DFT results

Formula  Symmetry  System  Theory  Remark  m_e* [m_0]  measured
YScTa₂N₄O₂  Cm  -  GGA-PBEsol  -  0.37  -
Cd₃SSeTe  Imm2  -  GGA-PBEsol  doubtful: it relaxed to a cell whose proportions differ from the given one's by over 8%  0.06  -
Ag4Hg2SeSI4  Cm  -  MGGAC  -  0.29  -
AlSbO₄  Pnc2  -  GGA-PBEsol  -  0.29  -
Cs2KIrF6  Fm-3m  -  GGA-PBEsol  -  1.66  -
Sc₂BiSbTe₆  Cm  -  LDA  -  0.49  -
GeBiTe₃  P3̄1m  2D sheet, 4-layer-thick film  LDA  -  0.08  -
SrPbScBiO₆  R3  -  GGA-PBEsol  -  0.65  -
KLi₂Sb  Pmmn  -  HSE06  -  0.27  -
ordered K₀.₂₅Na₁.₇₅O  Imm2  -  LDA  -  0.29  -
PbO  Pnma  2D sheet, 2-layer-thick film  BEEF-vdW  doubtful  0.31  -
WMoS2Te2  Pm  -  TM  doubtful  0.87  -
Li₃Hg₂In₃SeS₇  P1  -  r²SCAN  -  0.22  -
ZnGeSbP  I2₁2₁2₁  -  r²SCAN  doubtful  0.05  -
KTaO₃  Amm2  -  GLLB-SC  -  0.52  KTaO3 (phase not stated): electron mass = 0.8 m_e (n-type, slightly oxygen-deficient, from transport, transport measurements)
ZrBrCl  R3m  -  r²SCAN  -  0.70  -
CrPS₃Te  C2/m  2D sheet, thickness 1 layer  mTASK  -  1.05  -
Cs₂CuMnI₃Cl₃  Fmm2  -  GGA-PBEsol  doubtful: the gap is so narrow that the bands may be inverted  0.32  -
YSiGeTaO₈  I4̄m2  -  r²SCAN  -  1.87  -
MgGeF₄  P1  -  HLE16  doubtful  2.46  -
Ca2CdPSb  Cmc21  -  r²SCAN  doubtful  0.21  -
CsRbAu2O2  Immm  -  r2SCAN+D3(BJ)-ATM  -  0.34  -
Fr₂NiHF₃  Fmm2  -  HSE06  -  1.72  -
GaAl₂As₃  Cmc2₁  -  LAK  -  0.31  -
Cd4HgSeTe4  Cm  -  r2SCAN+SOC  -  0.05  -
ordered Ba₀.₅Sr₀.₅TaNO₂  Cm  -  GGA-PBEsol  -  0.50  -
CsVN₂  Fd3̄m  -  GGA-PBEsol  -  0.21  -
In₃AlGa₂As₃Sb₃  P31m  -  LAK  doubtful: the gap is so narrow that the bands may be inverted  0.03  -
KLiZnTe₂  I4̄m2  -  GGA-PBEsol  -  0.17  -
IrPS₃Se  C2/m  -  LDA  doubtful  0.49  -
Ba₂NiPtO₆  P3m1  -  optB88-vdW  -  1.86  -
CdZn4S2Se3  Imm2  -  r2SCAN+D3(BJ)-ATM  -  0.14  -